First-principles data

formula, case, functional, remark, ¹⁷O quadrupole coupling C_Q (eQV_zz/h) [MHz], electric field gradient asymmetry parameter
a-InGaZnO₄ at a low density of 5.53 g/cm³, "O atom (bonded to 2 In and 2 Zn at 1.89 to 2.19 Å), defect-free, quenched sample 4", DFT-r2SCAN, such values missed their lab check; a learned potential made the glass, -1.58, 0.64